Calculated properties

Calculations on a Sn–vacancy defect pair (Sn_Ga–Va_O) in InGaZnO4 (space group P2/m, no. 10) (cation-ordered model, O sublattice site surrounded by 1 Ga + 3 In at 2.15 Å on average, spin moment 0 μB at charge +3 and 1 μB at charge +2, higher-energy local minimum at charge +2) with r2SCAN + one-dimensional multiphonon theory with HSE06 coupling (remark: one charge is never the lowest (negative U); the pair isn't bound at some charges; one vibration describes it poorly; from an extrapolated curve; near or past the s-wave limit, so it only shows fast capture; such values missed their lab check badly, and real capture can be far faster) yield a direct MPE electron capture cross section at 300 K (initial charge +3) of 2.8e-11 cm². Calculations on W on Si's site in 4H-SiC (space group P63mc) (on the quasi-cubic site of Si, net spin 0 μB at charge +2 and 1 μB at charge +1) with r2SCAN + one-dimensional multiphonon theory with HSE06 coupling (remark: from an extrapolated curve; other routes probably dominate; such values missed their lab check badly, and real capture can be far faster) yield a direct MPE electron capture cross section at 300 K (initial charge +2) of 8.5e-23 cm². With HISS + one-dimensional multiphonon theory with HSE06 coupling, we obtain for a Sc–vacancy defect pair (Sc_Ga–Va_N) in GaN (μ_tot(q = 0) = 1 μB, μ_tot(q = -1) = 2 μB) (remark: the spin is unsure; such values missed their lab check badly, and real capture can be far faster) a direct MPE electron capture cross section at 300 K (initial charge 0) of 1.1e-16 cm². With DD-r2SCAN + one-dimensional multiphonon theory with HSE06 coupling, we obtain for a Bi–vacancy defect pair (Bi_Si–Va_Si) in Si (μ_tot(q = 0) = 1 μB, μ_tot(q = -1) = 2 μB) (remark: the spin is unsure; may be a broken-symmetry spin state; other routes probably dominate; such values missed their lab check badly, and real capture can be far faster) a direct MPE electron capture cross section at 300 K (initial charge 0) of 7.5e-18 cm². With DD-r2SCAN + one-dimensional multiphonon theory with HSE06 coupling, we obtain for a substitutional As impurity at the O site (As_O) in monoclinic HfO2 (space group P2_1/c, no. 14) (O site with Hf coordination number 3 and average bond distance 2.08 Å, supercell moment 0 μB for charge +5, 1 μB for charge +4, metastable atomic arrangement for charge +4) (remark: it has rearranged away from the named sites; one charge is never the lowest (negative U); the host also self-traps holes; the repulsion is overstated; such values missed their lab check badly, and real capture can be far faster) a σp (direct multiphonon, 300 K, q = +4) of 1.4e-24 cm². With HISS + one-dimensional multiphonon theory with HSE06 coupling, we obtain for the Ag interstitial (Ag_i) in beta-Si3N4 (space group P6_3/m, no. 176) (μ_tot(q = +1) = 0 μB, μ_tot(q = 0) = 1 μB) (remark: other routes probably dominate; such values missed their lab check badly, and real capture can be far faster) a direct MPE electron capture cross section at 300 K (initial charge +1) of 2.2e-15 cm².